We ran r2SCAN on Zr₃NiIr₂ZnAl₂ (Amm2) and found that its volume is 16.7 Å³/atom.
We ran r2SCAN on ordered K₀.₅Na₀.₅C (Pnma) and found that its volume is 19.1 Å³/atom.